* reaction Rh(Me-amd)(CO)2* → Rh(CO)2* + Me-amd* on Rh(111) precovered with 7.6 CO per nm², 1.57 nm² cell, Me-amd: N,N'-dimethylacetamidinate: rev-vdW-DF2 transition-state Rh–N bond length for the bond being broken 3.33 Å, abs(ν_imag) at the TS, rigid slab 44 cm⁻¹, Bader charge on the adsorbate in the transition state (net) -0.05 e, zero-point energy correction to the forward activation energy -0.05 eV